First-principles data

Compound; Symmetry; Theory; Remark; Electron effective mass m* [m0]
MgAl2Te4; Ama2; r2SCAN meta-GGA; -; 0.22
SrMoWS6; C2; GGA-PBEsol; -; 0.41
Ba2Cu2O3; C2/m; rVV10; -; 0.88
BrCl (bromine chloride); Cmcm; vdW-DF; doubtful; 3.25